Within r²SCAN, a (001)-oriented surface of orthorhombic NbCuSn [Pnma] (film thickness 11.8 Å) is found to have a work function φ of 4.16 eV.
A (001)-oriented surface of tetragonal Sc₂Ti₂Sn₂N [I4/mmm] (film thickness 14.7 Å) was studied in HSE06, where its work function φ equals 3.48 eV.
Within HSE06, Sb substituting for Te in Ba2Ag2SeTeF2 [P4mm] (1 in 4) (remark: doubtful) is found to have a M_tot per cell of 1 μ_B.
Within HSE06, a neutral Ga monovacancy (V_Ga) (next to 2 As and 2 P) in orthorhombic ordered Ga₀.₅Al₀.₅P₀.₂₅As₀.₇₅ [Pmm2] (32-atom supercell) (remark: doubtful) is found to have a M_tot per cell of 1 μ_B.
Within GGA-PBEsol, a substitutional Ta impurity at the Nb site (Ta_Nb) (site 1 of 2) in orthorhombic NbIr [Pmma] (substituted fraction x = 1/12) is found to have a density of states N(E) averaged over approximately E_F ± 0.4 eV of 0.845 states/eV per atom.
A substitutional Ge impurity at the Al site (Ge_Al) (site 1 of 2) in monoclinic Sc₄Al₃N₇ [C2/m] (substituted fraction x = 1/9) was studied in LDA (remark: doubtful: it includes the strain energy of another functional's geometry), where its ΔE_sub equals 3.40 eV.
The (110) surface of MnFeCoPd [P4mm] (3.8 Å film) was studied in r²SCAN, where its net magnetization equals 2.39 μ_B/atom.
tetragonal Li₂CdSiSe₄ [I4̄2m] was studied in HSE06, where its unit-cell parameter a equals 5.750 Å, its lattice parameter c equals 11.57 Å, its mass density equals 4.081 g/cm3, its mean nearest-neighbour distance equals 2.392 Å and its average distance between Se and its 4 nearest neighbours equals 2.503 Å.
Within HSE06, a (100) film of FePtNi (about 8 Å thick (on the ordered crystal's own axes), with Pd for the outermost Fe) is found to have a calculated band-gap energy of 0.00 eV.
Within r2SCAN+rVV10, Ge substituting for V in B2 VRu [Pm-3m] (25% Ge) (remark: doubtful: the cells may be in different spin or electronic states, so their differences needn't come from the stated change) is found to have a density of states N(E) averaged over approximately E_F ± 0.4 eV of 0.872 states/eV per atom.
Within HSE06, monoclinic ordered InP₀.₅Sb₀.₅ [Cm] is found to have a calculated band-gap energy of 0.46 eV.
monoclinic Zr₄Pd₃PtGe₄ [Pm] was studied in MACE-MPA-0 (machine-learned potential), where its bulk elastic modulus equals 156 GPa.